{"compound": "chalcopyrite As2BeGe", "method": "r2SCAN meta-GGA", "r2SCAN electronic dielectric constant": 11.13}
{"compound": "BiHf2InO8", "space_group": "P2", "method": "r2SCAN meta-GGA", "r2SCAN electronic dielectric constant": 4.96}
{"compound": "ordered inverse spinel Mg2O4Sn", "space_group": "P4_122", "method": "r2SCAN meta-GGA", "r2SCAN electronic dielectric constant": 3.25}
{"compound": "O12Te3W", "space_group": "P-1", "method": "r2SCAN meta-GGA", "r2SCAN electronic dielectric constant": 4.97}
{"compound": "CuMg2AlS4", "space_group": "Pmn21", "method": "r2SCAN meta-GGA", "r2SCAN electronic dielectric constant": 4.72}